DFT results

C8H6N2O2Te4 (space group P-1, No. 2) | HSE06+D3(BJ) | electronic DOS in a window of about ±0.4 eV centered on the Fermi energy 0.069 states/eV per atom
LaPdSb2 (space group P4/nmm) | PBEsol+D3(BJ) | volume per atom 23.6 Å^3/atom
double perovskite LiLa2NbO6, -0.5% axial strain in the [001] direction | r2SCAN | calculated direct band gap 4.012 eV
Cd4SSe2Te (space group P-4m2, No. 115), +1% axial strain in the [001] direction | PET-OMAD-S+D3(BJ) (machine-learned potential) | volume per atom 27.8 Å^3/atom
AuSi2 (space group Pbca, No. 61) | r2SCAN | crystal density 8.023 g/cm³ | mean nearest-neighbor separation 2.392 Å | a-axis lattice constant 6.187 Å | b-axis lattice constant 6.223 Å | cell length c 10.88 Å | average distance from the Si site to its 4 nearest neighbors 2.472 Å
Ti5Nb4Ir (space group P4/mmm, No. 123), at the lattice parameters of Ti5Mo4Ir | PET-OMAD-S (machine-learned potential) | elastic tensor component C44 21.11 GPa | Poisson's ratio (Hill) 0.444
CrAlF6 (space group P4/mmm, No. 123), P4/mmm configuration, 33% heteroatomic pairs | SevenNet-0 (machine-learned potential) | energy relative to the ordered Fm-3m structure 23.27 meV atom⁻¹
TaIr (space group Pmma) | HSEsol+SOC | calculated energy band gap 0.00 eV
Sc2GaAl3 (space group R-3m, No. 166) | PBEsol | elastic tensor component C33 182.7 GPa | elastic tensor component C44 73.63 GPa | Poisson's ratio (Hill) 0.193 | longitudinal acoustic velocity (polycrystalline average) 7.036 km/s | shear sound speed (polycrystalline) 4.340 km/s | Debye temperature derived from elastic moduli 549.5 K
AlIn2Se3 (space group P1, No. 1), +3.6% axial strain in the [010] direction | SevenNet-0+D3(BJ) (machine-learned potential) | volume per atom 28.5 Å^3/atom
Ni2PdIn4 (space group R-3m, No. 166) | r2SCAN | electronic DOS in a window of about ±0.2 eV centered on the Fermi energy 0.505 states/eV per atom | G_VRH 20.48 GPa | polycrystalline Young's modulus (Hill) 57.33 GPa | elastic tensor component C11 108.2 GPa | elastic tensor component C12 88.09 GPa | elastic tensor component C13 88.19 GPa
SrMgCdSi2 (space group P4_2/mmc, No. 131) | PBEsol | electronic DOS in a window of about ±0.2 eV centered on the Fermi energy 0.350 states/eV per atom | G_VRH 32.18 GPa | polycrystalline Young's modulus (Hill) 81.50 GPa | elastic tensor component C11 109.6 GPa | elastic tensor component C12 21.36 GPa | elastic tensor component C13 39.45 GPa
CaF2-type NiSi2, -0.75% equibiaxial strain in (001) | WC | calculated energy band gap 0.00 eV
LuSc5Se4P4 (space group P-1, No. 2) | MACE-MPA-0 (machine-learned potential) | lowest ω_opt(Γ) (< 0 if imaginary) 70.63 cm-1
NaLiPb2S3 (space group Cm) | WC | conduction-band effective mass 0.41 m_e
Ag4SrCS (space group P-6m2, No. 187) | MACE-MPA-0 (machine-learned potential) | lowest ω_opt(Γ) (< 0 if imaginary) -141.1 cm-1